Ti4Mn16AlGa3 (space group P-43m, no. 215) was studied in DFT (PBEsol) (remark: doubtful: the cell and its end members may not have kept one structure), where its mixing energy relative to TiMn4Al and TiMn4Ga in the F-43m structure equals -0.370 meV/atom.